1. calcium magnesium copper arsenide (Ca$_{2}$MgCu$_{3}$As$_{4}$) (P-4m2, tetragonal), substitutional Ni on the Cu site ($\mathrm{Ni_{Cu}}$) (4-fold site), 1 in 12: r²SCAN+rVV10 mean density of states in a window of roughly ±0.4 eV centred on E$_{F}$ 0.202 states/eV per atom
2. iridium germanide (IrGe$_{2}$) (Fm-3m, cubic), neutral Ge vacancy ($\mathrm{V_{Ge}}$), 24-atom cell: mBEEF mean density of states in a window of roughly ±0.4 eV centred on E$_{F}$ 0.484 states/eV per atom
3. scandium telluride (ScTe) (P6$_{3}$/mmc, hexagonal), substitutional Ta on the Sc site ($\mathrm{Ta_{Sc}}$), 1 in 16: TM mean density of states in a window of roughly ±0.4 eV centred on E$_{F}$ 0.691 states/eV per atom
4. Ta-W-Al compound Ta$_{2}$WAl (P4/mmm, tetragonal), substitutional Ge on the Al site ($\mathrm{Ge_{Al}}$), 1 in 8: DFT-PBEsol mean density of states in a window of roughly ±0.4 eV centred on E$_{F}$ 0.604 states/eV per atom
5. TaMn2Ga (Fm-3m), Nb substituting for Ta, 1 in 8: SCAN+rVV10 mean density of states in a window of roughly ±0.4 eV centred on E$_{F}$ 0.572 states/eV per atom, electron spin polarization in an energy window around E$_{F}$ -5.37 %, total magnetization of the cell 42.59 Bohr magnetons, highest spin magnetic moment among all atomic sites 3.229 Bohr magnetons
6. ZrFe10Si2 (C2/m), neutral N interstitial, 26-atom cell: hybrid DFT (HSE06) mean density of states in a window of roughly ±0.4 eV centred on E$_{F}$ 0.360 states/eV per atom, electron spin polarization in an energy window around E$_{F}$ -21.98 %, total magnetization of the cell 52.89 Bohr magnetons, highest spin magnetic moment among all atomic sites 3.101 Bohr magnetons
7. Ta-Cu-Al compound Ta$_{2}$CuAl$_{5}$ (P4/mmm, tetragonal), substitutional Zn on the Cu site ($\mathrm{Zn_{Cu}}$), 1 in 4: DFT (r2SCAN) mean density of states in a window of roughly ±0.4 eV centred on E$_{F}$ 0.440 states/eV per atom
8. 2H-TaSe2 (P63/mmc), Al substituting for Ta, 1 in 8: MS0 (remark: doubtful: the cells may differ in a second way, such as a distortion that only some of them made, so their differences needn't come from the stated change) mean density of states in a window of roughly ±0.4 eV centred on E$_{F}$ 0.508 states/eV per atom
9. Fe13Si3 (Pm-3m), Os substituting for Fe (site 3 of 4), 1 in 26: DFT-PBEsol mean density of states in a window of roughly ±0.4 eV centred on E$_{F}$ 0.963 states/eV per atom, electron spin polarization in an energy window around E$_{F}$ 20.55 %, total magnetization of the cell 42.86 Bohr magnetons, highest spin magnetic moment among all atomic sites 2.479 Bohr magnetons
10. Sr-Ir-Rh-Ga compound SrIrRh$_{2}$Ga$_{4}$ (R-3m, rhombohedral), neutral Ir antisite on the Ga site ($\mathrm{Ir_{Ga}}$) (13-fold site), 32-atom cell: DFT (r2SCAN) mean density of states in a window of roughly ±0.4 eV centred on E$_{F}$ 0.497 states/eV per atom
11. Mg-Pd-In compound Mg$_{2}$Pd$_{4}$In$_{3}$ (P-3m1, trigonal), neutral In vacancy ($\mathrm{V_{In}}$) (14-fold site), 36-atom cell: r²SCAN-L mean density of states in a window of roughly ±0.4 eV centred on E$_{F}$ 0.369 states/eV per atom
12. Au8Ga3Sn2 (C2/m): DFT-PBEsol mean density of states in a window of roughly ±0.4 eV centred on E$_{F}$ 0.313 states/eV per atom
13. palladium tin antimonide (Pd$_{6}$SnSb$_{2}$) (P-62m, hexagonal): v2-sregTM (remark: doubtful) mean density of states in a window of roughly ±0.4 eV centred on E$_{F}$ 0.378 states/eV per atom
14. V-Au-Ag compound VAu$_{6}$Ag (P4/mmm, tetragonal): DFT (r2SCAN) mean density of states in a window of roughly ±0.4 eV centred on E$_{F}$ 0.616 states/eV per atom, highest spin magnetic moment among all atomic sites 2.766 Bohr magnetons
15. sodium boride (Na$_{3}$B$_{20}$) (P2/m, monoclinic), substitutional C on the B site ($\mathrm{C_{B}}$) (site 2 of 6), 1 in 40: r²SCAN+rVV10 mean density of states in a window of roughly ±0.4 eV centred on E$_{F}$ 0.043 states/eV per atom
16. Ta-Ni compound TaNi$_{5}$ (F-43m, cubic), substitutional Fe on the Ni site ($\mathrm{Fe_{Ni}}$) (16-fold site), 1 in 20: PBEsol+SOC mean density of states in a window of roughly ±0.4 eV centred on E$_{F}$ 0.947 states/eV per atom, total magnetization of the cell 3.593 Bohr magnetons, highest spin magnetic moment among all atomic sites 2.575 Bohr magnetons, magnitude of the largest atomic orbital magnetic moment 0.095 Bohr magnetons
17. scandium silicide (Sc$_{3}$Si$_{5}$) (P31m, trigonal), neutral H interstitial defect ($\mathrm{H_{i}}$), 24-atom cell: hybrid DFT (HSE06) mean density of states in a window of roughly ±0.4 eV centred on E$_{F}$ 0.225 states/eV per atom
18. Sr6TaO8 (Fm-3m): DFT (r2SCAN) mean density of states in a window of roughly ±0.4 eV centred on E$_{F}$ 0.279 states/eV per atom
19. niobium iron sulfide (Nb$_{17}$FeS$_{18}$) (R3m, rhombohedral): r²SCAN+rVV10 mean density of states in a window of roughly ±0.4 eV centred on E$_{F}$ 0.533 states/eV per atom
20. CsCl-type IrAl, substitutional vanadium on the Ir site, 1 in 16: hybrid DFT (HSE06) mean density of states in a window of roughly ±0.4 eV centred on E$_{F}$ 0.099 states/eV per atom, electron spin polarization in an energy window around E$_{F}$ -2.90 %, total magnetization of the cell 2.871 Bohr magnetons, highest spin magnetic moment among all atomic sites 2.419 Bohr magnetons
21. Pd-Au-In compound Pd$_{2}$Au$_{3}$In$_{3}$ (P31m, trigonal): rev-vdW-DF2 mean density of states in a window of roughly ±0.4 eV centred on E$_{F}$ 0.252 states/eV per atom
22. Hf6Al2N (Fm-3m), neutral N vacancy, 36-atom cell: r²SCAN-L mean density of states in a window of roughly ±0.4 eV centred on E$_{F}$ 0.751 states/eV per atom
23. Ba-Ca-Al compound BaCa$_{3}$Al$_{8}$ (P3m1, trigonal), substitutional Sc on the Ca site ($\mathrm{Sc_{Ca}}$) (next to 12 Al, 3 Ba and 1 Ca), 1 in 9: DFT (r2SCAN) mean density of states in a window of roughly ±0.4 eV centred on E$_{F}$ 0.473 states/eV per atom
24. Ti-Ir-Cu-Al compound TiIrCuAl (F-43m, cubic): r²SCAN+SOC mean density of states in a window of roughly ±0.4 eV centred on E$_{F}$ 0.620 states/eV per atom